Calculated properties

formula  symmetry  method  density of states within about 0.4 eV of the Fermi level [states/eV per atom]  spin polarisation near the Fermi level [%]  largest spin moment on one atom [μB]
MnFeCo₂Si₂  Pmc2₁  DFT-PBEsol  0.815  -26.47  2.682